{"formula": "TlBr5", "sg": "Cm", "xc": "r2SCAN+rVV10", "formation enthalpy [eV/atom]": -0.3}
{"formula": "Ag2IrCl8", "sg": "C2/m", "xc": "r2SCAN+rVV10", "formation enthalpy [eV/atom]": -0.5}
{"formula": "ScMgAu2Al2", "sg": "P-3m1", "xc": "r2SCAN meta-GGA", "formation enthalpy [eV/atom]": -0.6}
{"formula": "Pu2Hf2O5S2", "sg": "I4/mmm", "xc": "r2SCAN meta-GGA", "formation enthalpy [eV/atom]": -3.3}